crystal, case, method, remark, "adsorption energy for molecular (undissociated) adsorption, negative if favorable [eV]"
bare (110) face of tungsten, "MoF6 adsorbed on a full inhibitor layer of bis(dimethylamino)dimethylsilane (bound by SiMe2(NMe2)2 → SiC4H12N* + C2H6N*; 1.3 per nm²), 1.48 nm² supercell", rev-vdW-DF2//r²SCAN+rVV10, not checked against measurements, -2.18